Relaxed structures from a DFT study of N on O's site near the interface of Al2SiO5 on GaN(0001)

They can include metastable forms and reference structures, such as a clean host or a free molecule. Learned potentials proposed many of the starting structures, and made any amorphous part.

A periodic cell (Al30Ga75H4N76O75Si15, charge +2, net moment 1 μB), relaxed in r2SCAN:
275
Lattice="11.4785 0 0 -0.4415 11.47 0 0.5053 -0.5656 23.5528" pbc="T T T"
N 3.584 0.919 0.047
N 10.292 7.838 0.049
N 7.25 8.612 0.014
N 0.998 10.132 0.049
N 0.465 1.663 0.065
N 2.699 3.948 0.088
N 8.073 5.547 0.064
N 9.385 10.873 0.072
N 4.958 6.273 0.335
Ga 8.464 0.73 0.497
Ga 5.382 1.479 0.511
Ga 7.564 3.728 0.565
Ga 1.423 5.285 0.644
Ga 9.883 5.999 0.619
Ga 3.581 7.578 0.603
Ga 5.873 9.839 0.586
Ga 2.808 10.569 0.63
Ga 2.234 2.18 0.709
Ga 10.684 3.004 0.654
Ga 4.48 4.434 0.659
Ga 6.768 6.852 0.651
Ga 0.583 8.328 0.669
Ga 8.951 9.084 0.719
Ga -0.332 11.379 0.728
N 8.466 0.68 2.479
N 5.392 1.432 2.489
N 7.589 3.732 2.524
N 5.85 9.869 2.541
N 2.283 2.182 2.629
N 10.682 2.972 2.597
N 4.499 4.472 2.606
N 1.423 5.283 2.591
N 9.82 6.028 2.57
N 6.731 6.805 2.6
N 3.606 7.559 2.574
N 0.557 8.32 2.596
N 8.945 9.089 2.634
N 2.752 10.608 2.578
N -0.35 11.367 2.642
Ga 6.715 0.178 3.183
Ga 3.638 0.917 3.217
Ga 8.905 2.457 3.185
Ga 5.835 3.205 3.196
Ga 2.73 3.981 3.233
Ga 11.135 4.755 3.229
Ga 8.048 5.508 3.204
Ga 4.946 6.276 3.197
Ga 10.267 7.804 3.243
Ga 7.161 8.59 3.231
Ga 4.081 9.34 3.208
Ga 9.345 10.888 3.232
Ga 0.516 1.689 3.264
Ga 1.867 7.047 3.262
Ga 0.994 10.103 3.254
N 6.709 0.163 5.143
N 8.91 2.446 5.143
N 5.825 3.209 5.149
N 4.939 6.273 5.148
N 3.618 0.914 5.171
N 0.521 1.679 5.208
N 2.727 3.973 5.181
N 11.129 4.743 5.174
N 8.039 5.503 5.157
N 1.856 7.044 5.2
N 10.257 7.809 5.188
N 7.149 8.575 5.175
N 4.063 9.334 5.162
N 0.974 10.102 5.197
N 9.351 10.873 5.178
Ga 11.559 -0.108 5.841
Ga 8.47 0.671 5.805
Ga 5.38 1.43 5.794
Ga 2.294 2.188 5.825
Ga 10.671 2.96 5.803
Ga 7.589 3.716 5.79
Ga 4.499 4.492 5.788
Ga 1.413 5.254 5.817
Ga 9.805 6.02 5.797
Ga 6.701 6.779 5.784
Ga 3.633 7.548 5.812
Ga 0.542 8.324 5.846
Ga 8.919 9.082 5.809
Ga 5.821 9.849 5.806
Ga 2.74 10.6 5.832
N 5.36 1.429 7.743
N 4.485 4.488 7.742
N 9.808 6.016 7.744
N 6.691 6.767 7.734
N 11.547 -0.12 7.808
N 8.473 0.661 7.759
N 2.28 2.179 7.791
N 10.67 2.955 7.758
N 7.582 3.706 7.751
N 1.41 5.253 7.763
N 3.63 7.534 7.758
N 0.549 8.332 7.8
N 8.918 9.07 7.76
N 5.809 9.84 7.761
N 2.725 10.587 7.795
Ga 8.032 5.508 8.336
Ga 6.695 0.166 8.36
Ga 3.61 0.894 8.411
Ga 0.497 1.673 8.401
Ga 8.915 2.439 8.391
Ga 5.795 3.215 8.363
Ga 2.728 3.98 8.393
Ga 11.126 4.738 8.377
Ga 4.934 6.258 8.415
Ga 1.873 7.035 8.404
Ga 10.257 7.801 8.385
Ga 7.144 8.549 8.364
Ga 4.046 9.301 8.431
Ga 9.329 10.843 8.433
Ga 0.969 10.112 8.485
N 6.674 0.184 10.298
N 5.77 3.213 10.322
N 11.133 4.731 10.336
N 8.046 5.506 10.278
N 1.882 7.027 10.34
N 10.286 7.788 10.328
N 7.134 8.531 10.299
N 3.592 0.885 10.38
N 0.466 1.667 10.37
N 8.919 2.436 10.373
N 2.71 3.975 10.362
N 4.933 6.229 10.383
N 4.04 9.27 10.389
N 9.282 10.834 10.412
N 0.954 10.142 10.512
Ga 7.549 3.708 10.838
Ga 5.353 1.424 10.927
Ga 2.248 2.177 10.88
Ga 9.806 6.019 10.884
Ga 6.703 6.757 10.931
Ga 5.821 9.829 10.862
Ga 11.458 -0.091 11.048
Ga 8.403 0.666 10.989
Ga 10.671 2.982 10.99
Ga 4.465 4.477 11.023
Ga 1.41 5.273 10.958
Ga 0.567 8.291 10.963
Ga 8.89 8.999 11.014
Ga 3.627 7.494 11.123
Ga 2.791 10.567 11.124
H 8.99 8.714 12.51
O 6.01 10.163 12.617
N 7.609 4.106 12.692
O 5.31 1.636 12.819
O 2.163 2.091 12.751
O 9.838 5.772 12.767
O 6.877 6.575 12.756
O 1 8.155 12.78
O 11.041 0.363 12.913
O 8.229 0.902 12.891
O 11.045 3.159 12.906
O 4.168 4.116 12.897
O 1.199 5.431 12.861
O 3.592 7.067 12.912
O 3.321 10.481 12.896
Al 0.556 1.775 13.526
Al 11.158 4.833 13.503
Al 3.769 2.254 13.593
Al 8.272 5.655 13.641
Al 6.73 1.26 13.797
Al 2.139 6.671 13.769
Al 9.517 0.131 13.911
Si 6.453 9.954 14.098
O 8.109 10.037 14.116
Si 0.571 8.816 14.197
Si 4.262 4.761 14.416
Al 6.302 7.075 14.384
O 10.506 8.925 14.445
Si 2.862 10.822 14.384
O 1.348 10.199 14.458
O 3.393 0.923 14.682
O 8.1 7.118 14.75
O 5.532 5.598 14.848
O 5.877 8.673 14.842
O 6.42 -0.17 14.948
O 8.737 4.555 14.939
O 7.041 2.458 14.964
Al 8.898 8.659 14.956
O 4.055 3.257 15.117
O 2.925 5.503 15.06
O 1.149 7.538 15.105
O 0.707 1.683 15.201
O 11.226 5.225 15.285
O 9.61 0.75 15.485
O 3.604 10.327 15.836
Si 9.797 4.763 16.054
Si 6.685 2.501 16.5
Al 0.125 6.753 16.47
O 8.791 9.301 16.512
Al 5.616 -0.31 16.62
Al 1.073 0.823 16.59
Al 3.594 2.411 16.712
O 5.324 1.553 16.768
O 10.111 3.36 16.857
O 1.77 3.497 16.921
Al 2.765 5.044 16.895
O 0.79 10.577 16.886
Al 9.496 1.425 17.026
O 9.762 6.132 16.976
O 6.602 3.955 17.127
O 2.696 0.992 17.317
O 1.494 6.174 17.436
Al 2.679 10.658 17.402
O 7.761 1.684 17.495
O 3.92 6.67 17.513
O 6.792 6.853 17.496
O 11.198 8.144 17.453
Al 0.251 3.246 17.699
O 3.989 3.906 17.705
O 6.561 10.246 17.667
O 11.321 1.403 17.891
Si 8.168 9.777 17.865
Si 0.418 9.436 17.999
Al 8.461 6.79 18.18
Si 5.379 7.002 18.232
O 2.062 9.076 18.215
O 4.24 10.871 18.199
O 9.345 -0.208 18.293
Al 2.477 7.338 18.41
Al 5.551 4.099 18.484
O 8.361 8.488 18.853
O 11.311 4.154 19.121
O 5.059 8.347 19.06
Al 5.468 10.095 19.17
O 11.241 10.221 19.213
Al 10.76 0.186 19.273
O 8.789 5.343 19.255
O 5.456 5.686 19.299
Al 7.518 1.812 19.386
O 9.166 2.582 19.419
O 6.189 2.941 19.628
Si 9.76 4.131 19.636
O 7.087 0.15 19.992
O 2.238 6.926 20.023
O 10.681 0.936 20.916
Al 5.67 5.994 21.026
O 5.375 9.99 21.034
O 1.761 -0.369 21.309
O 7.65 2.136 21.328
O 1.416 2.57 21.305
O 10.133 3.86 21.267
O 2.384 4.708 21.316
O 9.429 7.292 21.275
O 6.386 7.539 21.291
O 8.063 9.88 21.326
O 4.589 2.463 21.407
O 0.264 8.646 21.433
O 2.946 9.02 21.388
Al 9.435 2.188 21.54
O 0.379 6.049 21.452
Si 2.452 6.336 21.502
Si 6.759 10.801 21.468
Si 6.162 2.954 21.554
Al 0.488 4.236 21.573
O 6.349 4.569 21.639
O 4.131 6.653 21.583
Al 4.614 8.47 21.646
Al 7.978 8.159 21.66
Al 0.834 0.991 21.765
Al 3.065 3.164 21.793
Si 10.913 7.315 21.848
Si 1.536 9.596 21.829
H 4.038 0.363 22.579
H 8.571 5.013 22.597
H 9.899 10.238 22.605
N 7.177 -0.339 23.239
N 9.459 1.944 23.428
N 6.299 2.688 23.436
N 2.33 6.522 23.378
N 11.699 4.171 23.507
N 4.641 8.749 23.541

A periodic cell (Al30Ga75H4N76O75Si15, charge +3), relaxed in r2SCAN:
275
Lattice="11.4785 0 0 -0.4415 11.47 0 0.5053 -0.5656 23.5528" pbc="T T T"
N 3.58 0.923 0.034
N 0.992 10.135 0.043
N 0.462 1.663 0.067
N 2.693 3.958 0.076
N 8.067 5.553 0.084
N 10.278 7.84 0.06
N 7.237 8.611 0.051
N 9.376 10.872 0.09
Ga 8.45 0.72 0.512
Ga 5.376 1.492 0.496
Ga 3.632 7.531 0.542
Ga 10.677 3.006 0.644
Ga 7.565 3.735 0.556
Ga 4.498 4.513 0.572
Ga 1.405 5.288 0.613
Ga 9.876 5.999 0.601
Ga 6.699 6.835 0.624
Ga 0.581 8.33 0.648
Ga 5.851 9.844 0.569
Ga 2.807 10.558 0.598
Ga 2.234 2.192 0.69
Ga 8.941 9.081 0.727
Ga -0.337 11.378 0.723
N 8.456 0.692 2.496
N 5.382 1.45 2.483
N 7.583 3.744 2.525
N 4.495 4.502 2.549
N 3.604 7.563 2.537
N 5.837 9.888 2.539
N 2.275 2.194 2.619
N 10.673 2.982 2.597
N 1.41 5.295 2.573
N 9.815 6.04 2.57
N 6.711 6.815 2.587
N 0.55 8.335 2.587
N 8.936 9.104 2.647
N 2.743 10.622 2.561
N -0.361 11.382 2.645
Ga 6.703 0.196 3.182
Ga 3.631 0.929 3.2
Ga 8.897 2.47 3.184
Ga 5.822 3.229 3.165
Ga 2.733 3.998 3.192
Ga 11.129 4.764 3.217
Ga 8.038 5.525 3.184
Ga 4.937 6.287 3.171
Ga 1.867 7.059 3.228
Ga 10.264 7.815 3.23
Ga 7.147 8.598 3.211
Ga 4.068 9.345 3.175
Ga 0.988 10.117 3.24
Ga 9.336 10.903 3.236
Ga 0.51 1.704 3.258
N 6.7 0.202 5.15
N 8.897 2.477 5.148
N 5.813 3.24 5.128
N 4.923 6.296 5.135
N 4.048 9.364 5.139
N 3.607 0.943 5.163
N 0.504 1.707 5.212
N 2.716 3.996 5.154
N 11.118 4.763 5.17
N 8.027 5.533 5.152
N 1.84 7.069 5.176
N 10.246 7.84 5.182
N 7.134 8.605 5.17
N 0.961 10.131 5.191
N 9.336 10.907 5.188
Ga 11.545 -0.08 5.842
Ga 8.459 0.711 5.821
Ga 5.363 1.47 5.79
Ga 2.278 2.218 5.813
Ga 10.652 2.989 5.812
Ga 7.571 3.746 5.779
Ga 4.481 4.511 5.765
Ga 1.404 5.28 5.797
Ga 9.8 6.051 5.777
Ga 6.684 6.809 5.761
Ga 3.613 7.582 5.777
Ga 0.532 8.353 5.831
Ga 8.907 9.115 5.798
Ga 5.8 9.886 5.783
Ga 2.726 10.632 5.816
N 5.345 1.486 7.747
N 4.466 4.506 7.722
N 9.812 6.06 7.729
N 6.669 6.807 7.728
N 3.605 7.582 7.721
N 5.787 9.897 7.741
N 11.527 -0.087 7.815
N 8.466 0.723 7.79
N 2.259 2.21 7.786
N 10.64 2.994 7.782
N 7.564 3.753 7.751
N 1.402 5.284 7.751
N 0.537 8.37 7.791
N 8.906 9.113 7.76
N 2.711 10.629 7.783
Ga 8.042 5.551 8.289
Ga 4.882 6.283 8.348
Ga 7.121 8.611 8.313
Ga 6.68 0.221 8.352
Ga 3.598 0.933 8.408
Ga 0.477 1.707 8.402
Ga 8.883 2.509 8.446
Ga 5.788 3.266 8.385
Ga 2.714 4.005 8.384
Ga 11.123 4.775 8.376
Ga 1.86 7.069 8.383
Ga 10.248 7.843 8.379
Ga 4.028 9.341 8.406
Ga 9.311 10.886 8.448
Ga 0.958 10.151 8.476
N 8.069 5.615 10.234
N 6.663 0.253 10.287
N 11.133 4.775 10.342
N 4.868 6.254 10.308
N 1.879 7.063 10.321
N 10.284 7.843 10.334
N 7.094 8.602 10.264
N 3.588 0.925 10.381
N 0.436 1.702 10.372
N 5.772 3.29 10.366
N 2.695 3.997 10.357
N 4.026 9.31 10.365
N 9.249 10.876 10.448
N 8.852 2.572 10.489
N 0.945 10.184 10.505
Ga 6.639 6.816 10.679
Ga 5.788 9.906 10.834
Ga 5.345 1.483 10.935
Ga 2.228 2.202 10.883
Ga 1.417 5.311 10.944
Ga 9.832 6.073 10.901
Ga 8.374 0.741 11.018
Ga 10.666 3.028 11.018
Ga 7.493 3.91 10.951
Ga 4.425 4.514 11.049
Ga 0.575 8.334 10.95
Ga 8.858 9.025 11.005
Ga 11.446 -0.06 11.054
Ga 3.614 7.54 11.106
Ga 2.78 10.603 11.123
H 8.806 8.524 12.46
O 6.531 6.181 12.552
O 6.027 10.261 12.58
O 2.167 2.069 12.748
N 7.205 4.959 12.686
O 1.042 8.137 12.744
O 5.308 1.633 12.829
O 9.958 5.706 12.801
O 11.05 0.358 12.927
O 8.227 0.949 12.92
O 11.101 3.147 12.923
O 4.148 4.102 12.932
O 1.313 5.416 12.864
O 3.673 7.081 12.902
O 3.311 10.391 12.885
Al 11.312 4.791 13.534
Al 0.583 1.746 13.555
Al 3.755 2.202 13.614
Al 6.708 1.235 13.827
Al 8.551 5.511 13.83
Al 2.241 6.648 13.792
Al 9.519 0.156 13.91
Si 6.476 9.943 14.04
O 8.139 10.031 14.046
Si 0.587 8.757 14.166
Al 6.25 6.949 14.327
O 10.508 8.768 14.378
Si 2.858 10.749 14.376
Si 4.261 4.676 14.475
O 8.05 7.048 14.515
O 1.328 10.152 14.455
O 3.384 0.845 14.647
O 5.919 8.589 14.656
O 5.546 5.507 14.899
Al 8.883 8.609 14.852
O 6.446 -0.225 14.953
O 7.015 2.452 14.974
O 8.892 4.339 15.005
O 2.97 5.485 15.117
O 1.207 7.502 15.075
O 0.754 1.715 15.23
O 4.034 3.183 15.153
O 11.308 5.189 15.313
O 9.666 0.738 15.489
O 3.62 10.27 15.822
Si 9.924 4.682 16.138
O 8.689 9.171 16.422
Si 6.729 2.478 16.531
Al 0.182 6.745 16.452
Al 5.642 -0.353 16.63
Al 1.131 0.841 16.613
O 5.371 1.516 16.792
Al 3.671 2.408 16.814
O 9.765 6.106 16.943
O 0.824 10.589 16.888
O 10.231 3.337 16.995
Al 2.833 5.046 17.01
Al 9.561 1.348 17.061
O 1.831 3.488 17.076
O 6.677 3.919 17.19
O 2.758 0.975 17.328
O 11.205 8.164 17.35
Al 2.707 10.628 17.397
O 7.821 1.626 17.474
O 1.514 6.174 17.459
O 6.767 6.78 17.647
O 6.569 10.177 17.634
O 4.094 3.904 17.744
O 3.938 6.609 17.682
Si 8.177 9.708 17.808
Al 0.336 3.195 17.883
O 11.38 1.352 17.951
Si 0.44 9.418 17.965
O 9.406 -0.286 18.22
Al 8.469 6.742 18.225
O 2.076 9.051 18.188
O 4.266 10.822 18.191
Si 5.39 6.917 18.471
Al 2.475 7.332 18.47
Al 5.648 4.109 18.584
O 8.424 8.461 18.82
O 8.858 5.299 19.243
O 5.055 8.331 19.196
Al 5.502 10.082 19.188
O 11.26 10.142 19.209
Al 10.78 0.1 19.294
O 11.363 4.074 19.323
Al 7.552 1.708 19.359
O 9.173 2.524 19.439
O 5.473 5.621 19.52
O 6.224 2.81 19.611
Si 9.748 4.068 19.704
O 7.124 0.037 19.904
O 2.083 6.972 20.063
O 10.676 0.879 20.925
O 5.364 10.027 21.066
O 1.741 -0.379 21.295
O 7.645 1.914 21.332
O 1.421 2.55 21.29
O 10.052 3.8 21.334
O 2.338 4.717 21.289
O 9.387 7.302 21.288
O 4.614 2.592 21.395
O 6.361 7.513 21.353
O 2.943 9.046 21.372
O 8.06 9.871 21.351
Si 6.238 2.912 21.506
Al 0.449 4.218 21.5
O 6.696 4.458 21.488
Al 5.694 5.879 21.473
O 0.276 6.014 21.458
Si 2.437 6.341 21.497
O 4.073 6.677 21.49
O 0.242 8.637 21.454
Si 6.765 10.809 21.469
Al 9.418 2.109 21.563
Al 4.621 8.449 21.559
Al 7.941 8.152 21.699
Al 0.835 0.983 21.766
Al 3.052 3.191 21.776
Si 10.875 7.308 21.849
Si 1.524 9.587 21.815
H 4.034 0.355 22.565
H 8.541 4.991 22.615
H 9.883 10.233 22.623
N 7.173 -0.344 23.256
N 6.312 2.69 23.414
N 2.32 6.516 23.366
N 9.451 1.924 23.451
N 11.686 4.161 23.488
N 5.479 5.717 23.53
N 4.63 8.739 23.512

A periodic cell (Al30Ga75H4N76O75Si15, charge +2, net moment 1 μB), relaxed in r2SCAN:
275
Lattice="11.4785 0 0 -0.4415 11.47 0 0.5053 -0.5656 23.5528" pbc="T T T"
N 3.578 0.921 0.038
N 0.986 10.135 0.05
N 0.463 1.663 0.08
N 2.689 3.964 0.088
N 8.061 5.55 0.096
N 10.273 7.844 0.074
N 7.228 8.599 0.066
N 9.371 10.867 0.092
Ga 8.448 0.718 0.512
Ga 5.375 1.486 0.502
Ga 7.561 3.731 0.564
Ga 4.497 4.514 0.59
Ga 1.409 5.295 0.634
Ga 9.866 6.001 0.619
Ga 6.684 6.821 0.644
Ga 3.627 7.526 0.555
Ga 5.84 9.829 0.581
Ga 2.805 10.556 0.606
Ga 2.239 2.195 0.697
Ga 10.678 3.007 0.657
Ga 0.578 8.328 0.662
Ga 8.929 9.078 0.738
Ga -0.342 11.377 0.729
N 8.453 0.689 2.494
N 5.381 1.447 2.486
N 7.579 3.743 2.53
N 3.6 7.561 2.546
N 5.83 9.882 2.545
N 2.28 2.197 2.623
N 10.673 2.984 2.603
N 4.494 4.501 2.561
N 1.412 5.297 2.588
N 9.809 6.042 2.582
N 6.703 6.812 2.601
N 0.545 8.334 2.599
N 2.742 10.62 2.568
N -0.363 11.381 2.648
N 8.93 9.102 2.657
Ga 6.695 0.19 3.174
Ga 3.629 0.93 3.199
Ga 0.514 1.707 3.246
Ga 8.893 2.471 3.175
Ga 5.813 3.231 3.169
Ga 2.735 4.002 3.199
Ga 11.128 4.771 3.216
Ga 8.028 5.527 3.186
Ga 4.926 6.288 3.18
Ga 1.866 7.063 3.236
Ga 10.258 7.818 3.236
Ga 7.138 8.595 3.213
Ga 4.062 9.34 3.183
Ga 0.987 10.116 3.237
Ga 9.332 10.902 3.229
N 6.693 0.19 5.143
N 8.899 2.473 5.139
N 5.807 3.238 5.136
N 4.918 6.296 5.145
N 3.61 0.942 5.163
N 0.519 1.708 5.196
N 2.721 4 5.163
N 11.122 4.769 5.168
N 8.021 5.532 5.152
N 1.844 7.07 5.188
N 10.242 7.839 5.196
N 7.13 8.601 5.177
N 4.048 9.354 5.154
N 0.966 10.126 5.191
N 9.338 10.902 5.185
Ga 11.556 -0.075 5.806
Ga 8.45 0.705 5.786
Ga 5.368 1.464 5.782
Ga 2.291 2.222 5.806
Ga 10.665 2.986 5.778
Ga 7.57 3.744 5.763
Ga 4.484 4.518 5.778
Ga 1.41 5.28 5.796
Ga 9.791 6.039 5.767
Ga 6.677 6.803 5.763
Ga 3.615 7.571 5.8
Ga 0.535 8.348 5.821
Ga 8.896 9.111 5.785
Ga 5.799 9.879 5.785
Ga 2.734 10.63 5.807
N 5.357 1.47 7.742
N 10.668 2.988 7.736
N 7.566 3.745 7.726
N 4.471 4.526 7.745
N 9.795 6.044 7.721
N 6.658 6.806 7.73
N 11.545 -0.071 7.779
N 8.453 0.71 7.752
N 2.281 2.224 7.786
N 1.407 5.291 7.752
N 3.603 7.568 7.759
N 0.53 8.367 7.793
N 8.885 9.119 7.777
N 5.785 9.884 7.758
N 2.719 10.633 7.777
Ga 11.126 4.767 8.345
Ga 8.011 5.543 8.297
Ga 10.235 7.824 8.309
Ga 7.09 8.583 8.321
Ga 6.68 0.206 8.358
Ga 3.609 0.939 8.4
Ga 0.502 1.72 8.381
Ga 8.908 2.497 8.362
Ga 5.789 3.26 8.36
Ga 2.719 4.023 8.4
Ga 4.9 6.292 8.418
Ga 1.85 7.065 8.404
Ga 4.021 9.336 8.413
Ga 0.963 10.16 8.437
Ga 9.333 10.923 8.359
N 8.026 5.563 10.223
N 6.678 0.22 10.313
N 8.929 2.5 10.332
N 5.773 3.275 10.319
N 11.131 4.773 10.297
N 10.211 7.843 10.299
N 7.091 8.575 10.328
N 3.607 0.935 10.379
N 0.482 1.711 10.352
N 2.696 4.035 10.384
N 4.888 6.285 10.407
N 1.822 7.079 10.361
N 4.019 9.303 10.366
N 0.95 10.197 10.442
N 9.299 10.911 10.402
Ga 8.86 9.097 10.634
Ga 7.57 3.796 10.847
Ga 9.788 6.038 10.823
Ga 5.363 1.485 10.936
Ga 2.26 2.228 10.884
Ga 6.678 6.763 10.91
Ga 0.509 8.371 10.886
Ga 5.77 9.891 10.888
Ga 11.499 -0.039 11.042
Ga 8.41 0.749 10.954
Ga 10.684 3.022 10.969
Ga 4.455 4.514 11.049
Ga 1.372 5.316 11.002
Ga 3.568 7.549 11.138
Ga 2.772 10.612 11.074
N 7.531 3.821 12.734
O 9.814 5.752 12.661
O 6.885 6.46 12.714
O 0.26 8.386 12.676
O 5.853 10.044 12.666
O 8.305 1.012 12.846
O 5.413 1.743 12.83
O 2.221 2.097 12.753
O 3.217 10.418 12.846
O 11.112 0.368 12.905
O 11.08 3.144 12.87
O 4.169 4.167 12.947
O 1.114 5.431 12.906
O 3.396 7.176 12.935
Al 0.612 1.795 13.53
Al 7.057 2.158 13.465
Al 8.275 5.413 13.503
Al 3.826 2.163 13.616
Al 11.029 4.796 13.568
O 8.263 9.999 13.777
Al 9.551 0.175 13.858
Al 2.189 6.435 13.904
Si 6.565 10.054 14.047
Si 0.504 8.779 14.165
Al 6.416 6.943 14.354
Si 2.858 10.732 14.366
Si 4.323 4.665 14.501
O 1.333 10.101 14.482
O 3.397 0.829 14.651
O 9.187 4.386 14.681
O 8.208 6.839 14.703
O 6.457 8.608 14.798
O 10.453 8.87 14.827
O 5.571 5.553 14.898
Al 8.548 8.556 14.9
O 1.141 7.477 14.964
O 6.597 -0.31 15.11
O 7.252 2.404 15.118
O 4.157 3.15 15.145
O 0.776 1.738 15.208
O 2.989 5.397 15.167
O 11.365 5.223 15.359
O 9.727 0.666 15.469
H 10.489 9.076 15.796
O 3.629 10.231 15.793
Si 9.916 4.705 16.052
O 8.676 9.337 16.394
Al 0.166 6.725 16.453
Al 1.165 0.917 16.62
Si 6.792 2.42 16.61
Al 5.282 11.055 16.628
O 5.432 1.472 16.813
Al 3.805 2.348 16.788
O 10.143 3.335 16.916
O 0.837 10.646 16.896
Al 9.564 1.3 17.026
O 9.743 6.074 16.957
O 1.746 3.521 17.099
Al 2.793 5 17.065
O 6.68 3.879 17.23
O 11.215 8.241 17.25
O 2.802 0.994 17.312
O 1.524 6.231 17.444
Al 2.736 10.64 17.358
O 7.861 1.579 17.561
O 4.081 3.85 17.743
O 3.937 6.56 17.688
O 6.751 6.771 17.68
O 6.588 10.119 17.743
Al 11.714 3.231 17.844
Si 8.196 9.706 17.85
O 11.358 1.375 17.934
Si 0.473 9.452 17.96
Al 8.452 6.69 18.233
O 2.09 9.059 18.16
O 4.283 10.795 18.169
O 9.428 -0.302 18.259
Si 5.371 6.883 18.5
Al 2.511 7.346 18.478
Al 5.63 4.075 18.613
O 8.515 8.411 18.766
O 4.993 8.3 19.2
Al 5.478 10.051 19.218
O 11.283 10.151 19.208
Al 10.8 0.116 19.306
O 11.306 4.126 19.27
O 8.805 5.292 19.287
Al 7.563 1.698 19.425
O 9.174 2.536 19.502
O 5.443 5.587 19.538
O 6.213 2.779 19.63
Si 9.732 4.087 19.735
O 7.113 0.038 19.956
O 2.07 6.97 20.052
O 10.684 0.882 20.935
O 5.352 9.998 21.075
O 1.735 -0.375 21.302
O 1.409 2.563 21.31
O 2.326 4.722 21.299
O 9.383 7.285 21.304
O 8.042 9.826 21.341
O 7.65 1.934 21.363
O 4.604 2.6 21.41
O 10.081 3.82 21.355
O 6.348 7.492 21.35
O 2.924 9.043 21.369
Si 6.232 2.912 21.54
O 6.688 4.456 21.497
Al 5.67 5.867 21.524
O 0.292 6.03 21.479
Si 2.411 6.35 21.5
O 4.051 6.675 21.492
O 0.223 8.648 21.462
Si 6.758 10.776 21.489
Al 9.426 2.126 21.571
Al 0.452 4.232 21.566
Al 4.597 8.434 21.584
Al 7.927 8.116 21.729
Al 0.836 0.99 21.785
Al 3.046 3.201 21.794
Si 1.513 9.59 21.827
Si 10.868 7.314 21.87
H 4.031 0.355 22.57
H 8.529 4.996 22.629
H 9.882 10.223 22.626
N 7.171 -0.357 23.259
N 6.305 2.685 23.429
N 2.312 6.521 23.375
N 9.455 1.925 23.456
N 11.686 4.169 23.518
N 5.467 5.713 23.537
N 4.62 8.734 23.519
